- O-site F dopant in amorphous InGaZnO (In/Ga/Zn = 4/1/1), mean over sites: HSE06 (remark: a learned potential made the glass; not checked against measurements; some sites trap no further electrons; some of its traps are shallow in r2SCAN, and may ionise in a larger cell) E_CBM - E(-/+) -1.21 eV